DFT results

Compound; Space group; System; Functional; Remark; Result
yttrium titanium oxide (YTiO3); Pnma; -; r2SCAN+U; -; mean atomic volume 14.3 Å³/atom
V3Ni2CuCa2O12; P21/c; temperature: 300; r2SCAN+U; without scattering by spins; "r2SCAN+U Boltzmann-transport lattice thermal conductivity κ_l along the highest-κ direction at room temperature 2.05 W/m·K; κ_l,avg (300 K, isotopically pure, BTE, r²SCAN+U) 1.87 W/m·K; BTE-calculated LTC along the a axis at room temperature using r2SCAN+U 1.89 W/m·K; r2SCAN+U phonon thermal conductivity in the b direction at room temperature from the Boltzmann transport equation 1.69 W/m·K; κ_L along c at room temperature (r2SCAN+U, phonon BTE) 2.05 W/m·K"